Computed values

Compound  Space group  System  Theory  Remark  Result
isolated slab with 6 metal-atom layers built from bulk ferroelectric Pca21 Hf₀.₅Zr₀.₅O₂ in the (001) orientation  -  polar axis c, Hf and Zr in alternate planes, with 1 × (OH⁻ added on the positive face and H⁺ added on the negative face) per 26 Å² cell  r2SCAN on r2SCAN+rVV10 geometries  not checked against measurements; rough, as the bare film leaves this phase  E_ads per charge pair put on the faces of the bare film by taking up H₂O (negative if favourable) -1.039 eV
hydrogen interstitial (H_i) in a-In-Ga-Zn-O with In:Ga:Zn = 3:2:1  -  charge 0, with H bonded to Ga at 1.91 Å, In at 2.43 Å, and 2.13 Å from the nearest O  DFT-r2SCAN  a learned potential made the glass  Bader charge on H -0.12 e
breaking of the Ti-O bond in a cluster model of TiO₂, Ti(OH)₃-OTi(OH)₃, by HF with H₃O⁺ participation in the aqueous phase  -  3 further explicit waters, etchant at 1 mol/L, its parts already together, a path on which the metal first binds the new group  r2SCAN-D4/SMD//B3LYP-D4  this method missed its lab check; the metal has fewer neighbors than in many solids, so may react far more easily than its film; the metal may hold too few waters; ωB97M-V's barriers on metals are below measured ones; forms with a further bridge, which can be much lower, were left out  activation free energy at 25 °C (largest rise from the reactants or any earlier minimum) 48.7 kJ/mol; log10 of the pseudo-first-order Eyring rate constant per bond in s⁻¹ at 25 °C and 1 mol/L preassociated etchant 4.3
Zn(C₂H₅)(acac)(a) → Zn(C₂H₅)(a) + acac(a) on rhodium(111)  -  acac: acetylacetonate  optB88-vdW//rev-vdW-DF2  this method puts whole depositions too far uphill  surface reaction energy ΔE, each adsorbate in its own cell 0.05 eV
monoclinic HfO₂(1̄11) hydroxylated to 2.3 bridged and 2.3 terminal OH groups/nm²  -  Al atom (bonded to 3 C, and to 2 O of the surface) of intact adsorbed AlMe3, coverage 0.76 per nm²  PBEsol ΔSCF on r2SCAN+rVV10 geometries  its lab check passed, but had no case like this; its calibration, in a metal, may not carry over  Al 2p3/2 binding energy (referenced to the vacuum level of the adsorbate-free surface, calibrated to one measured line) 78.09 eV
amorphous Ta2O5 with 4.7 OH per nm²  -  reaction C4H10O3P* + H2O → BuPO3H2 + OH* at a full inhibitor layer of butylphosphonic acid (bound by BuPO3H2 + OH* → PC4H10O3* + H2O; 4.7 per nm²), 1.27 nm² cell  r2SCAN+rVV10  this method missed its lab check on layers' densities and losses; one patch of a glass that a learned potential made; the reference surface relaxed to a lower form; the slab has a lower form  ΔE, separated reactants → adsorbed products -0.45 eV; net reaction energy with reactants and products at infinite separation 1.46 eV; desorption energy E_des of the gas-phase product 1.91 eV
Si-N bond breaking by HF(aq) in SiCN modeled as a Si(CH₃)(NH₂)₂-NHSiH₃ cluster  -  3 further explicit waters, etchant at 1 mol/L, associative path  PBE0-D3(BJ)/SMD//B3LYP-D4  this method missed its lab check  ΔG(INT3, adduct) vs. separated reactants at 25 °C -47.2 kJ/mol; free energy of the fourth transition state (forming the Si–F bond) with respect to the isolated reactants at 25 °C -3.3 kJ/mol; free energy of the adduct INT4 relative to the isolated reactants at 25 °C -34.0 kJ/mol; Gibbs free energy at 25 °C of adduct intermediate Int5 referenced to the infinitely separated reactants 3.3 kJ/mol; Gibbs energy of the sixth transition state relative to the separated reactants (H transfer, 25 °C) 3.3 kJ/mol; G(Int6, adduct) − G(separated reactants) at 25 °C -3.0 kJ/mol
α-aluminum fluoride  R3̄c, No. 167  chlorine dopant on a fluorine site (ClF), with the pure elements as reservoirs  rev-vdW-DF2 with HSE06 band edges  not checked against measurements  defect formation energy E^f for a mid-gap Fermi level 3.78 eV; stable charge state q at midgap EF 0.00 e